Q: What does transition-state theory on HSE06-D3(BJ)//r2SCAN+rVV10 give for the reaction SiH2Cl* → SiHCl* + H* (decomposition of an adsorbed fragment; the group's H moves to a surface Si atom that is bonded to its site, and its Si atom bonds to a surface Si atom that is bonded to its site) at neighbouring atoms of two dimers in one row (Si-SiH2Cl and Si-Cl) on otherwise clean Si(001)-(2×1) surface (2.36 nm² surface cell) (remark: r2SCAN+rVV10 missed its lab check on barriers; a bare dimer is flat rather than buckled in some state)?
A: The lg(k/s⁻¹) at 400 °C is 7.7, the lg(k/s⁻¹) at 600 °C is 8.8, the lg(k/s⁻¹) at 800 °C is 9.5 and the lg(k/s⁻¹) at 1000 °C is 10.0.

Q: What does transition-state theory on rev-vdW-DF2//r2SCAN+rVV10 give for the reaction O-AlMe(OiPr)* + H2O → O-Al(OH)(OiPr)* + CH4 (co-reactant's ligand exchange; following O-H* + AlMe2(OiPr) → O-AlMe(OiPr)* + CH4; the grafted Al is bonded to one O and one OH of the surface) on OH-terminated α-cristobalite SiO2(101), 4.9 single SiOH/nm² (1.63 nm² surface cell) (remark: r2SCAN+rVV10 missed its lab check on barriers; a lower path may exist)?
A: The log10 k (s⁻¹) for barrier crossing from the adsorbed state, 300 °C is 3.1 and the log10 k (s⁻¹) for barrier crossing from the adsorbed state, 400 °C is 4.6.